First-principles data

HSE predicts that the (100) surface of Pd2Au3Sn2 (space group C2/m) (9.2 Å film) has a work function Φ of 4.57 eV. HSE gives GeIr4Si3Ti4 (space group Pm, #6) a V/N of 14.5 Å^3/atom. r²SCAN predicts that InY8Zn2 (space group C2/m, #12) has a heat of formation of -0.26 eV/atom. GGA-PBEsol predicts that CdPbSeSn2Te3 (space group Pmmm, #47) has a V/N of 29.5 Å^3/atom. v2-sregTM predicts that a neutral vacancy on the Ta sublattice in NiTa3 (space group Pm-3n, #223) (32-atom simulation cell) has a density of states within about 0.4 eV of the Fermi energy of 0.876 states/eV per atom. HSE gives a Se substitutional on O in F4IrO2Rb2 (space group C2/m, #12) (substituted fraction x = 1/8) (remark: doubtful) a calculated widest DOS gap near the Fermi level EF of 1.372 eV. MACE-MPA-0 (machine-learned potential) predicts that BaCo2B2 (space group I4/mmm) has a V/N of 15.6 Å^3/atom. optB88-vdW gives Al4CaMg4N8Sr (space group P1, #1) (remark: doubtful: it includes the strain energy of another functional's geometry) an energy relative to the composition-weighted average of CaMg2Al2N4 and SrMg2Al2N4 in their Cm forms of 3.229 meV/atom. r²SCAN gives a neutral vacancy on the Zn sublattice (site 4 of 5) in Hg3S6Se2Zn5 (space group P3m1, #156) (48-atom simulation cell) a mean outward relaxation of the nearest neighbours around the defect of -0.079 Å and a largest displacement magnitude among host-lattice atoms of 0.449 Å. r²SCAN gives the (11-20) surface plane of CrMoW (space group P3m1, #156) (8.6 Å thin film) an average nearest-neighbor distance of 2.555 Å, a film thickness (nucleus to nucleus) of 6.492 Å and a shortest interatomic distance of 2.496 Å. GGA-PBEsol predicts that the (010) surface plane of ordered GaP0.8Sb0.2 (space group Cm, #8) (3.9 Å thin film) has a VBM depth below vacuum of 5.37 eV. HISS predicts that Al3N7Sc4 (space group Cm, #8) has a calculated widest DOS gap near the Fermi level EF of 2.245 eV and a calculated energy of the lowest unoccupied state relative to the highest occupied state of 2.245 eV. HSE predicts that Cr2Nb5V (space group C2, #5) has a calculated band gap of 0.00 eV. HSE predicts that LaYCu2S2Te2 (space group Pc) has a compression modulus of 65 GPa. GGA-PBEsol predicts that the (010) surface plane of F6In2Ti (space group C2/m, #12) (15.0 Å thin film) has an average nearest-neighbor distance of 1.998 Å, a film thickness (nucleus to nucleus) of 13.74 Å and a shortest interatomic distance of 1.802 Å. LDA predicts that a thin film exposing the (110) face of BaCd (≈9 Å thick, Ba → Y substitution at the outermost Ba sites) has a work function Φ of 3.60 eV. r2SCAN+SOC predicts that a Zn substitutional on In (site 1 of 2) in Ca2In3 (space group Fdd2, #43) (substituted fraction x = 1/18) (remark: doubtful: it includes the strain energy of another functional's geometry) has a substitution energy of 0.62 eV. r2SCAN+rVV10 predicts that a Mn substitutional on In in InN (substituted fraction x = 1/18) has a substitution energy of 0.26 eV. GGA-PBEsol gives the (001) surface plane of Si (space group C2/m, #12) (film thickness: 12.5 Å, termination: H) a calculated minimum direct band gap of 0.615 eV. In the lab, bulk Si (phase not stated) shows a smallest direct gap of 3.4 eV (4.2 K, at Γ point). DD-r2SCANH predicts that a Sn substitutional on Sb in AlInPSb (space group Cc, #9) (substituted fraction x = 1/8) (remark: doubtful: a hybrid seldom loses a moment, so this one has probably kept a false state from its start) has a calculated widest DOS gap near the Fermi level EF of 1.294 eV, a calculated energy of the lowest unoccupied state relative to the highest occupied state of 0.000 eV, a total magnetization of the cell of 0.000 μ_B and a maximum local spin moment of 0.046 μ_B. r²SCAN gives Cd3InIr2Sr4 (space group Cm, #8) an average distance from Cd to its 2 nearest neighbors of 2.810 Å and an average distance from In to its 2 nearest neighbors of 2.710 Å. MACE-MPA-0 (machine-learned potential) gives K3ReH6 (space group Fm-3m) a V/N of 15.3 Å^3/atom. r²SCAN predicts that a Si substitutional on Al in AlCrS4Zn (space group Imma, #74) (substituted fraction x = 1/4) (remark: doubtful: the moment doesn't fit the electron count, so bands are partly filled on this k-mesh) has a calculated widest DOS gap near the Fermi level EF of 1.119 eV and a calculated energy of the lowest unoccupied state relative to the highest occupied state of 0.000 eV. GGA-PBEsol gives a neutral Sb-on-In antisite (site 3 of 6) in In2AsSb (space group Pm) (24-atom cell) a calculated energy of the lowest unoccupied state relative to the highest occupied state of 0.000 eV.